* Ag2ScGaSSe3 (space group P1): r2SCAN-L (remark: doubtful) CBM effective mass 0.91 m₀
* Ca4MgSe5 (space group R-3m): HSE12 calculated direct gap Eg,dir 4.094 eV
* HfPdZn4 (space group P6/mmm): OFR2 (remark: doubtful: it includes the strain energy of another functional's geometry) heat of formation -0.32 eV/atom
* Zn3TeS2 (space group I2_12_12_1), (001) biaxial strain, ε = +1%: DFT-PBEsol (remark: doubtful) mean high-frequency relative permittivity 10.03, isotropically averaged refractive index n(λ → ∞) 3.167
* Sb2Ga2AlN5 (space group R3m): PET-OMat-S (machine-learned potential) volume 14.7 A^3/atom
* Cd2Hg4SeS5 (space group Cm): DFT-PBEsol shear sound speed (polycrystalline) 1.515 km/s, θD^el 172.5 K
* W3As4 (space group I4/mmm): SevenNet-0 (machine-learned potential) (remark: doubtful: it relaxed to a cell whose proportions differ from the given one's by over 8%) volume 16.3 A^3/atom
* MoW3Te8 (space group P-6m2): DFT-HSE06 (remark: doubtful: it includes the strain energy of another functional's geometry) MoTe2–WTe2 mixing energy (P-6m2 endmembers as reference) -1.123 meV atom⁻¹
* Na2HgSiS3Se (space group Cm): DFT-r2SCAN avg. NN distance at the Na site (4 neighbors) 2.859 angstrom
* tetrapalladium sulfide (space group P-42_1c), uniaxially strained by -1% along [110]: DFT-r2SCAN (remark: without LO-TO splitting) highest-frequency Γ mode without LO–TO splitting 327 cm⁻¹
* Ba6Te2S3Se (space group C2): r2SCAN+D4 (remark: doubtful: it includes the strain energy of another functional's geometry) heat of formation -2.31 eV/atom
* B33 HfPt: DFT-r2SCAN electronic DOS in a window of about ±0.2 eV centered on the Fermi energy 0.413 states/eV per atom, ⟨vF⟩ 4.757 10⁵ m/s
* LaCN2I (space group P21/m): PET-OMAD-S (machine-learned potential) bulk elastic modulus 56 GPa
* AuAs (space group P-3m1): DFT (LDA) electronic DOS in a window of about ±0.2 eV centered on the Fermi energy 0.392 states/eV per atom
* Rh2B3 (space group P63/mmc): DFT-PBEsol bulk elastic modulus 276 GPa
* Ba2SrNa (space group F-43m): DFT-HSE06 heat of formation 0.08 eV/atom
* NbZn2 (space group Immm), lattice parameters set to NbPd2 values: DFT-r2SCAN lowest ω_opt(Γ) (< 0 if imaginary) 104.2 cm⁻¹
* Sn2Si2CGe3 (space group Amm2), external pressure of 6 GPa: DFT-r2SCAN maximum distance from Ge to its first-shell neighbors 2.547 angstrom, relative volume variation -6.549 %
* cubic inverse perovskite Ba3SnN: vdW-DF-cx (remark: doubtful: it includes the strain energy of another functional's geometry) heat of formation -0.67 eV/atom
* BiSbIn2O6 (space group Pmn2_1), uniaxially strained by -1% along [001]: DFT-r2SCAN static dielectric constant ε0 27.3
* ZrNbWPd (space group Immm), -1% uniaxial strain along [010]: DFT-r2SCAN electronic DOS in a window of about ±0.2 eV centered on the Fermi energy 0.725 states/eV per atom, strain energy Es 0.690 meV atom⁻¹, σ_uniaxial (tensile > 0) -1.488 GPa
* ordered Mg0.25Cd0.75Se0.25Te0.75 (space group Amm2): DFT-HSE06 hole effective mass mh* harmonically averaged over directions 0.318 m₀
* Li2SnS3 (space group Imm2): LAK (remark: doubtful: it includes the strain energy of another functional's geometry) heat of formation -1.12 eV/atom
* ordered W0.25Mo0.75S2 (space group P-6m2), +1.12% shear, axes [1-100] and [0001]: GFN1-xTB (tight binding) (remark: doubtful: it relaxed to a cell whose proportions differ from the given one's by over 8%) lowest ω_opt(Γ) (< 0 if imaginary) 13.96 cm⁻¹